Simulation summary

Compound & Symmetry & Case & Method & Remark & Result \\
\hline
CaTiF6 & Fm-3m & Cl substituting for F, 1 in 24 & SCAN & doubtful: it includes the strain energy of another functional's geometry & substitution energy 2.59 eV \\
Ca4YSe5 & #87 & substitutional Cl impurity at the Se site (next to 4 Ca and 2 Y), 1 of 15 replaced & r2SCAN meta-GGA & - & lattice constant a 9.279 Å; lattice constant c 5.878 Å; mean distance from the doped site to its 6 nearest neighbours 3.029 Å; change in volume per atom -0.460 % \\
La2ScPd4Sb3 & #115 & substitutional Ag impurity at the Pd site (site 2 of 3), dopant: Ag, 25% & MGGAC & - & density of states within about 0.4 eV of the Fermi level 0.434 states/eV per atom \\
Sc4Bi2O & #139 & (100) facet, 8.6 Å thin film & r2SCAN meta-GGA & - & surface energy 1.06 J/m2 \\
Hf3ZrCo2 & Pmc21 & Au substituting for Co (next to 5 Hf and 2 Zr), 1 in 8 & r2SCAN meta-GGA & - & substitution energy -0.40 eV \\
Sr3MgIn & Cmcm & (010) surface, 11.0 Å film & r2SCAN meta-GGA & - & work function 2.53 eV \\
Au9CuIn2 & #123 & substitutional Co impurity at the Au site (site 4 of 4), 1 of 18 replaced & r2SCAN meta-GGA & - & density of states within about 0.4 eV of the Fermi level 0.314 states/eV per atom; spin polarisation near the Fermi level -4.98 %; largest spin moment on one atom 1.951 μB \\
Pd6AuSb2 & #12 & (010) facet, 4.1 Å thin film & DFT (PBEsol) & - & density of states within about 0.2 eV of the Fermi level 0.566 states/eV per atom \\
ordered MgSe0.25Te0.75 & #160 & (11-20) facet, 4.5 Å thin film & HSE06 hybrid DFT & - & calculated smallest direct gap 3.797 eV \\
Ba3Mg4Au4 & #71 & neutral Ba-site vacancy (14-fold site), supercell size: 33 atoms & HSEsol & - & density of states within about 0.4 eV of the Fermi level 0.436 states/eV per atom \\
FeCo5 & #123 & (110) facet, 5.2 Å thin film & r2SCAN meta-GGA & - & work function 4.46 eV \\
Ti4IrRh & #123 & (101) facet, 8.7 Å thin film & HSEsol+SOC & - & work function 3.37 eV \\
zinc-blende CdTe & F-43m & W substituting for Cd, 1 in 16 & r2SCAN meta-GGA & - & lattice constant a 6.541 Å; mean distance from the doped site to its 4 nearest neighbours 2.644 Å; change in volume per atom -0.758 % \\
ordered In0.8Ga0.2P & #119 & (100) facet, 4.1 Å thin film & r2SCAN+D3(BJ) & - & surface energy 0.72 J/m2 \\
Pt5Pd4 & #71 & (010) facet, 8.3 Å thin film & EAM (force field) & - & surface energy 2.21 J/m2 \\
ScPb2BiO6 & #14 & - & r2SCAN meta-GGA & - & lattice constant a 5.829 Å; lattice constant b 5.845 Å; lattice constant c 10.10 Å \\